Computed values

LDA+U run on ZrTiSi2N4O2 (P1) (remark: doubtful: it includes the strain energy of another functional's geometry) finished: ΔE_mix vs. Cc TiSiN2O and Cc ZrSiN2O = 7.316 meV/atom